{"formula": "orthorhombic MgCoH3", "sg": "Pnma", "case": "transition: Néel", "xc": "r²SCAN linear response, Monte Carlo", "linear-response Néel temperature TN [K]": 939}
{"formula": "rhombohedral LiVF3", "sg": "R-3", "case": "transition: Néel", "xc": "r²SCAN linear response, Monte Carlo", "linear-response Néel temperature TN [K]": 209}
{"formula": "orthorhombic Sr2CrO3", "sg": "Immm", "case": "transition: Néel", "xc": "r²SCAN linear response, Monte Carlo", "linear-response Néel temperature TN [K]": 305}
{"formula": "Ruddlesden-Popper Sr3Mn2O7", "measured": "Néel temperature = 160 K (n=2 Ruddlesden-Popper, neutron powder diffraction)", "xc": "r²SCAN linear response, Monte Carlo", "linear-response Néel temperature TN [K]": 124}
{"formula": "tetragonal K2CoPdF6", "sg": "P4/m", "xc": "r²SCAN linear response, Monte Carlo", "linear-response Néel temperature TN [K]": 442}
{"formula": "tetragonal HgMn4Te4", "sg": "I4/mmm", "case": "transition: Néel", "xc": "r²SCAN linear response, Monte Carlo", "linear-response Néel temperature TN [K]": 327}
{"formula": "tetragonal Mn2Fe2Ge", "sg": "I4/mmm", "case": "transition: Néel", "xc": "PBE linear response, Monte Carlo", "linear-response Néel temperature TN [K]": 843}
{"formula": "tetragonal LiMnP", "sg": "P4/nmm", "xc": "r²SCAN linear response, Monte Carlo", "linear-response Néel temperature TN [K]": 915}